DFT results

compound	space group	system	method	adsorption energy of H by RPBE [eV]	adsorption energy of S by RPBE [eV]	adsorption energy of H less that of S by RPBE [eV]
Sc4NiTe	P21/m	(001) surface, slab: large	RPBE	-0.95	-3.62	2.67